Calculated properties

r²SCAN on r²SCAN+rVV10 geometries run on clean Ir(111), surface Ir atom (bonded to H and 9 Ir; level with the adsorbate-free surface's top heavy atom; one of 4 alike) beside reacted H2S (split into S (on Ir) and 2 × H (on Ir)), coverage 0.98 per nm² (remark: other products may be lower) finished: ground-state QTAIM charge of Ir = -0.03 e, q_Bader(Ir) with the core hole (hole charge included) = -0.18 e